(100)-oriented HfF4 surface, reaction Hf(OCH3)3* + F* + Si(CH3)3(OCH3)(g) → Hf(OCH3)4* + SiF(CH3)3(g) at a top Hf atom (originally bonded to 6 F), cell area 1.52 nm²; RPBE//r²SCAN+rVV10 (remark: not checked against measurements; a state may be metastable); ΔE_uptake of the ligand 0.25 eV
(100)-oriented HfF4 surface, reaction Hf* + F* + Si(CH3)3(OCH3)(g) → Hf(OCH3)* + SiF(CH3)3(g) at a top Hf atom (originally bonded to 6 F), cell area 1.52 nm²; rev-vdW-DF2//r²SCAN+rVV10 (remark: not checked against measurements); ΔE_uptake of the ligand -0.57 eV
(0001)-oriented LaF3 surface, reaction La(C2H5)* + F* + C2H6(g) → La(C2H5)2* + HF(g) at a top La atom (originally bonded to 9 F), cell area 1.33 nm²; ωB97M-V//r²SCAN+rVV10 (remark: not checked against measurements; a state may be metastable); ΔE_uptake of the ligand 3.04 eV
amorphous-state AlF3, reaction AlI2* + F* + HI(g) → AlI3* + HF(g) at a top Al atom (originally bonded to 5 F), cell area 1.39 nm²; ωB97M-V//r²SCAN+rVV10 (remark: not checked against measurements; a state may be metastable; one site of one small amorphous model); ΔE_uptake of the ligand 1.52 eV
amorphous Al2O3 with 7.2 F/nm², reaction Al(acac)* + F* + Sn(acac)2(g) → Al(acac)2* + SnF(acac)(g) at a top Al atom (originally bonded to 2 O and 2 F), cell area 1.11 nm²; HSE06-D3(BJ)//r²SCAN+rVV10 (remark: not checked against measurements; crowded by its periodic images; one patch of a glass that a learned potential made; the surface is metastable, as it has a lower form); ΔE_uptake of the ligand -0.39 eV
fluorinated β-Ga2O3(010) with 11.6×10¹⁴ F/cm², reaction Ga* + F* + SiCl4(g) → GaCl* + SiFCl3(g) at a top Ga atom (originally bonded to 3 F and 2 O), cell area 1.37 nm²; rev-vdW-DF2//r²SCAN+rVV10 (remark: not checked against measurements; the surface is metastable, as it has a lower form); ΔE_uptake of the ligand -0.86 eV
ZnF2(110) with one added ZnF2 unit, reaction Zn* + F* + HCl(g) → ZnCl* + HF(g) at the added Zn atom (originally bonded to 5 F), cell area 1.65 nm²; HSE06-D3(BJ)//r²SCAN+rVV10 (remark: not checked against measurements); ΔE_uptake of the ligand -0.53 eV
fluorinated wurtzite ZnO(10-10), with 11.9 F per nm², reaction Zn(OH)* + F* + H2O(g) → Zn(OH)2* + HF(g) at a top Zn atom (originally bonded to 4 F and 1 O), 1.34 nm² cell; r²SCAN+rVV10 (remark: not checked against measurements; the surface is metastable, as it has a lower form); ΔE_uptake of the ligand 0.10 eV
clean (-111)-oriented slab of monoclinic ZrO2, reaction Zr(HCOO)* + HCOOH(g) → Zr(HCOO)2* + H* (on O) at a top Zr atom (originally bonded to 6 O), cell area 1.33 nm²; r²SCAN+rVV10 (remark: not checked against measurements; a state may be metastable); ΔE_uptake of the ligand -2.01 eV
(110)-oriented CuI surface, reaction Cu* + TMEDA(g) → Cu(TMEDA)* (TMEDA = tetramethylethylenediamine) at a top Cu atom (originally bonded to 3 I), cell area 1.52 nm²; r²SCAN+rVV10 (remark: not checked against measurements; includes a rearrangement of the surface); ΔE_uptake of the ligand -1.35 eV
fluorinated monoclinic HfO2(-111), with 18.3 F per nm², reaction Hf(CH3COO)* + F* + CH3COOH(g) → Hf(CH3COO)2* + HF(g) at a top Hf atom (originally bonded to already come out onto the surface, 6.3 Å from its site, and has 6 F), in a rebuilt form of the surface, 1.31 nm² cell; r²SCAN+rVV10 (remark: not checked against measurements; a state may be metastable; crowded by its periodic images; the surface has many rebuilt forms, and lower ones may exist; the surface is metastable, as it has a lower form); ΔE_uptake of the ligand -0.53 eV
β-PbF2(111), reaction Pb* + F* + Sn(acac)2(g) → Pb(acac)* + SnF(acac)(g) at a top Pb atom (originally bonded to 7 F), 1.35 nm² cell; HSE06-D3(BJ)//r²SCAN+rVV10 (remark: not checked against measurements); ΔE_uptake of the ligand -0.14 eV
β-ZrF4 (100) surface, reaction Zr* + F* + SiCl4(g) → ZrCl* + SiFCl3(g) at a top Zr atom (originally bonded to 6 F), cell area 1.54 nm²; HSE06-D3(BJ)//r²SCAN+rVV10 (remark: not checked against measurements); ΔE_uptake of the ligand -0.26 eV
sixfold-coordinated site on GaF3(01-12), reaction Ga(CH3)* + F* + Al(CH3)3(g) → Ga(CH3)2* + AlF(CH3)2(g) at a top Ga atom (originally bonded to 6 F), cell area 2.01 nm²; HSE06-D3(BJ)//r²SCAN+rVV10 (remark: not checked against measurements; a state may be metastable); ΔE_uptake of the ligand -0.40 eV
(10-10)-oriented LaCl3 surface, reaction LaH2* + Cl* + H2(g) → LaH3* + HCl(g) at a top La atom (originally bonded to 8 Cl), cell area 1.96 nm²; r²SCAN+rVV10 (remark: not checked against measurements); ΔE_uptake of the ligand 2.26 eV
Y2O3(111) (bixbyite, Ia-3, fluorinated surface, 3.1 F/nm²), reaction Y(acac)2* + F* + Hacac(g) → Y(acac)3* + HF(g) at a top Y atom (originally bonded to 3 O and 3 F), cell area 1.94 nm²; RPBE//r²SCAN+rVV10 (remark: not checked against measurements; a state may be metastable); ΔE_uptake of the ligand 1.49 eV
CuCl2(001), reaction CuH* + Cl* + H2(g) → CuH2* + HCl(g) at a top Cu atom (originally bonded to 4 Cl), 1.67 nm² cell; RPBE//r²SCAN+rVV10 (remark: not checked against measurements; a lower magnetic state may exist; a state may be metastable; an electron also moves, which the equation doesn't show; electrons also move or pair; includes a rearrangement of the surface; its electronic state is in doubt); ΔE_uptake of the ligand -0.30 eV
(110)-oriented CuCl surface, reaction Cu(CNCH3)* + CNCH3(g) → Cu(CNCH3)2* at a top Cu atom (originally bonded to 3 Cl), cell area 1.60 nm²; r²SCAN+rVV10 (remark: not checked against measurements; the whole slab distorted, so it may not be the real surface); ΔE_uptake of the ligand -1.34 eV
(01-12)-oriented InF3 surface, reaction In(hfac)2* + F* + Hhfac(g) → In(hfac)3* + HF(g) at a top In atom (originally bonded to 6 F), cell area 1.17 nm²; rev-vdW-DF2//r²SCAN+rVV10 (remark: not checked against measurements; a state may be metastable; crowded by its periodic images); ΔE_uptake of the ligand 0.43 eV
bare (110) surface of rutile SnO2, reaction Sn(CF3COO)2* + CF3COOH(g) → Sn(CF3COO)3* + H* (on O) at a top Sn atom (originally bonded to 5 O), cell area 1.29 nm²; r²SCAN+rVV10 (remark: not checked against measurements; a state may be metastable; sensitive to the slab's thickness); ΔE_uptake of the ligand -1.49 eV
(10-14)-oriented NiCl2 surface, reaction Ni* + NMe3(g) → Ni(NMe3)* at a top Ni atom (originally bonded to 5 Cl), cell area 1.44 nm²; ωB97M-V//r²SCAN+rVV10 (remark: not checked against measurements); ΔE_uptake of the ligand -1.33 eV
α-cristobalite SiO2(101), θ(F) = 4.9 nm⁻², reaction Si* + F* + HI(g) → SiI* + HF(g) at a top Si atom (originally bonded to 3 O and 1 F), cell area 1.63 nm²; HSE06-D3(BJ)//r²SCAN+rVV10 (remark: not checked against measurements); ΔE_uptake of the ligand 0.53 eV
(100)-oriented LiF surface, reaction Li* + pyridine(g) → Li(py)* (py = pyridine) at a top Li atom (originally bonded to 5 F), cell area 1.18 nm²; rev-vdW-DF2//r²SCAN+rVV10 (remark: not checked against measurements); ΔE_uptake of the ligand -0.43 eV
(10-14)-oriented CoCl2 surface, reaction Co(hfac)* + Cl* + Hhfac(g) → Co(hfac)2* + HCl(g) at a top Co atom (originally bonded to 5 Cl), cell area 1.49 nm²; ωB97M-V//r²SCAN+rVV10 (remark: not checked against measurements; crowded by its periodic images); ΔE_uptake of the ligand 0.04 eV